DFT results

[HSE06 + SOC] junction between Ge0.625Si0.375 and Ge, strained to Ge (110): conduction band step from the first layer to the second layer = 0.056 eV, valence band step from the second layer to the first layer = -0.243 eV, calculated energy gap of the first layer = 0.903 eV, calculated energy gap of the second layer = 0.716 eV